Computed values

Task: estimate the LAK result for an O vacancy in a stack of monoclinic HfO2(010) between TiN(001) electrodes with 3.7 more O per nm² (9.6 Å from the electrode's outer plane at interface 1, in the monoclinic HfO2, at a site bonded to 4 Hf, 9.4×10¹³ per cm²) (remark: one site in one model; another charge is nearly as low).
Answer: charge state at the electrode's Fermi level 0.00 e and number of Bader electrons that the electrode gains from the defect 0.00

Task: estimate the DFT (r2SCAN) result for oxygen vacancy in W(110)/a-HfO2/W(110) stack (in amorphous HfO2, 9.6 Å from the outermost electrode layer at interface 1, site with 2 Hf nearest neighbours, areal density 8.8×10¹³ cm⁻²) (remark: one site in one model; only metastable here; another charge is nearly as low).
Answer: charge state at the electrode's Fermi level 0.00 e, number of Bader electrons that the electrode gains from the defect 0.01 and shortest distance across the vacancy, Hf-Hf 3.26 Å